Computed values

crystal	symmetry	functional	enthalpy of mixing ΔH_mix from the R3m end members GaAl₃P₃Sb and GaAl₃As₃Sb [meV per atom]	hole effective mass m_h* harmonically averaged over directions [m₀]	highest Gamma-point phonon wavenumber of the calculated cell [cm^-1]
ordered Ga₀.₂₅Al₀.₇₅As₀.₅P₀.₂₅Sb₀.₂₅	Cm, No. 8	DFT-LDA	2.394	0.215	393.6